Computed values

## In2AlGaP2Sb2 in Pm, no. 6
HSE06 results
computed smallest valence-to-conduction band gap at the same k-point: 0.706 eV

## MgBeZn4S6 in P3m1, no. 156, in the MgBeZn4Se6 lattice
HSE06 results
computed smallest valence-to-conduction band gap at the same k-point: 2.997 eV

## CsLiNiF6 in P312, on the lattice of CsLiPdF6
HSE06 results
computed smallest valence-to-conduction band gap at the same k-point: 4.714 eV

## MoN2 in P-6m2, no. 187, 8 GPa
TASK results
computed smallest valence-to-conduction band gap at the same k-point: 1.402 eV